| Formula | Symmetry | Case | Theory | Remark | Result |
|---|---|---|---|---|---|
| orthorhombic K5RbS6 | Amm2, #38 | neutral O in an interstitial position, 36-atom supercell, elemental reference states | DFT (PBE) | - | formation energy -1.41 eV |
| tetragonal Rb2AgBiBr6 | P4/mmm, #123 | - | DFT-LDA | doubtful | density of states within about 0.4 eV of the Fermi level 0.115 states/eV per atom |
| CdHgSeTe | R3m | (11-20) surface, 4.6 Å film | DFT (PBE) | - | mean distance to the nearest neighbour 2.669 Å; distance between the film's outermost nuclei 3.020 Å; shortest distance between two atoms 2.609 Å |
| cubic Ba2AlTaO6 | Fm-3m, #225 | - | HSE06+D3(BJ)-ATM | - | theoretical widest gap near the Fermi level 5.206 eV; theoretical gap between filled and empty levels 5.206 eV |